First-principles data

When CaPbTe₂ (P4/mmm) is calculated with RPA@r2SCAN, the E_form is -1.16 eV per atom.

When AlGa4NAs4 (R3m) is calculated with WC (remark: doubtful: it includes the strain energy of another functional's geometry), the E_form is -0.29 eV per atom.

When MnAu₃Ga (P2₁/m) (spin-polarized, FM) is calculated with LDA (remark: doubtful: it includes the strain energy of another functional's geometry), the E_form is -0.03 eV per atom.

We ran r2SCAN-L on Ga₃Al₂PSb₄ (R3m) (remark: doubtful: it includes the strain energy of another functional's geometry) and found that its E_form is -0.24 eV per atom.

When GaSiTe₃ (C2/m) is calculated with r2SCAN (remark: doubtful: it includes the strain energy of another functional's geometry), the E_form is -0.19 eV per atom.

When Ru4CuAl5 (P4/mmm) is calculated with PBEsol, the E_form is -0.57 eV per atom.

When AgCu₈ (I4/mmm) is calculated with r2SCAN, the E_form is 0.04 eV per atom.

When Zn₄InAlO₇ (P6₃/mmc) is calculated with r2SCAN, the E_form is -2.02 eV per atom.

We ran r2SCAN on MgSc₃O (Cmmm) and found that its E_form is -1.34 eV per atom.

We ran r2SCAN on KTlAu2I4 (I222) and found that its E_form is -0.77 eV per atom.

We ran r2SCAN on VPd₅ (Cmmm) and found that its E_form is -0.23 eV per atom.

When Sb₄N₆O (Pnnm) is calculated with r2SCAN+D4, the E_form is 0.61 eV per atom.

We ran r2SCAN on CrCu₂ (I4/mmm) (remark: not the ground state; doubtful) and found that its E_form is 0.34 eV per atom.

When Pb3TeSeI2 (Cm) is calculated with HSE06, the E_form is -0.64 eV per atom.

When Co₆Ni₂AgAl₆ (Fmmm) is calculated with r2SCAN (remark: doubtful: it includes the strain energy of another functional's geometry), the E_form is -0.31 eV per atom.

When SiSSe (I4̄m2) is calculated with RPA@r2SCAN, the E_form is -0.63 eV per atom.